DFT results

When a pair of neutral Zr and Sb atoms in vacuum (lowest electronic state found, relative to the separated-atom limit) is calculated with scalar-relativistic CCSD(T) (remark: not checked against measurements; less sure, as one determinant describes the pair poorly), the interatomic potential energy U(r) at r = 1.8 Å is 9.405 eV.
We ran PBEsol (partly with r2SCAN force constants) + T-matrix and Boltzmann transport on Gd_{C} in 3C-SiC in F-43m, No. 216 (defect charge +3, Gd in a relaxed off-site position, scattering by free carriers excluded, 1e20 defects per cm³) (remark: the same calculation in r2SCAN missed its lab check on dopants that give free carriers; the defect's scattering is probably a little low; may not be converged in the phonon mesh; from a small supercell, whose images affect the defect strongly) and found that its lattice contribution to thermal conductivity at 300 K including boundary scattering with L_b = 20 nm is 24.2 W/m·K, its lattice contribution to thermal conductivity at 300 K including boundary scattering with L_b = 100 nm is 44.2 W/m·K and its lattice contribution to thermal conductivity at 300 K including boundary scattering with L_b = 1000 nm is 60.5 W/m·K.
When the reaction [C6H6N]* + SiH2I2 → I* + [C6H6N]SiH2I at a full inhibitor layer of aniline (bound by aniline → C6H6N* + ½ H2; 5.4 per nm²), less one molecule per cell, on clean (111) surface of copper (supercell area of 1.48 nm²) is calculated with optB88-vdW//r2SCAN+rVV10 (remark: not checked against measurements; the top may be a constrained point on the way into the layer), the E_TS relative to the separated reactants is 0.67 eV.
When gaseous PH2Me (name: methylphosphine) is calculated with CCSD(T)//ωB97X-D3(BJ), the VIE is 9.70 eV.
We ran ωB97M-V//ωB97X-D3(BJ) on the reaction Rh(CO)(PF3)(g) + e⁻ → Rh(PF3)⁻(g) + CO⁺(g) + e⁻ (remark: not checked against measurements; unsure, as CCSD(T) disagrees) and found that its thermochemical onset at 0 K is 14.31 eV.
When Fe_{i} in α-quartz SiO2 (charge +2, spin 2, about C1 symmetry, nucleus: Si with 4 O at 1.60 to 1.68 Å, 3.6 Å from the atom with the most spin) is calculated with DD-PBE0 on HSE06 geometries, the atomic spin population (Voronoi partitioning) is 0.002 electrons.
We ran harmonic transition-state theory on optB88-vdW//rev-vdW-DF2 on SiF4* → SiF3* + F* on Si/Ti-terminated Ti5Si3(0001) (remark: the same calculation in rev-vdW-DF2 missed its lab check on barriers; the program warned about an electronic state; the barrier may be too low, as DFT didn't follow the whole path) and found that its decadic logarithm of the forward rate coefficient in s⁻¹ at 200 °C is 12.0, its decadic logarithm of the forward rate coefficient in s⁻¹ at 300 °C is 12.2, its decadic logarithm of the forward rate coefficient in s⁻¹ at 400 °C is 12.3, its 300 °C reverse rate constant per site at unit coverages, log10(k/s⁻¹) is -1.1 and its log10 of the reactive uptake coefficient per gas-surface collision at T = 300 °C is 0.0.
We ran GGA-PBEsol on the band of the antisymmetric N-H stretch of weakly hydrogen-bonded NH2 bonded to Si (5 modes per cell) at the reacting site before the step Mo(CO)6 → Mo(CO)5* + CO on β-Si3N4(0001) functionalized with NH2 at 6.0/nm² and NH at 6.0/nm² (simulation cell of 1.5 nm²) (remark: not checked against measurements; rough, from few k-points) and found that its absolute IR intensity A per cell (E ∥ surface, both directions summed) is 180 km/mol.
When cleavage of free RuO2F2⁺ into RuO2F and F with the charge retained on the F fragment is calculated with ωB97M-V//ωB97X-D3(BJ) (remark: not checked against measurements), the D(0 K) is 9.35 eV.
We ran r2SCAN with semicore states on an O atom (bonded to 2 In and 2 Zn at 1.96 to 2.15 Å) in InGaZnO4 (amorphous, low density, 5.53 g/cm³) (no defects, quench #6) (remark: such values missed their lab check; a learned potential made the glass; the sign means little, as η is near 1) and found that its oxygen-17 quadrupolar coupling C_Q is -2.59 MHz.
When the reaction H* + H* → H2(g) (recombinative desorption) at two bonded surface atoms (Ga-H and N-H) on otherwise bare GaN(10-10) surface under +3.0% biaxial strain (surface supercell of 1.40 nm²) is calculated with r2SCAN+rVV10 (remark: this method missed its lab check on barriers), the ΔE‡ is 2.39 eV and the reverse barrier from the adsorbed products is 0.65 eV.
When a Ti atom (bonded to 2 O at 1.93 to 2.21 Å and 4 N at 2.02 to 2.25 Å; bonded to the added O; in the electrode's outer plane) at O on N's site (in the electrode's outer plane) in a stack of metal-insulator-metal stack of monoclinic (010) HfO2 with (001) TiN electrodes and an additional oxygen dose of 3.7 × 10¹⁴ atoms/cm² is calculated with LAK ΔSCF on r2SCAN geometries (remark: atoms' shifts narrowly missed their lab check; one small model of the interface), the Ti 2p CLS vs. the same atom with the defect absent is 0.01 eV.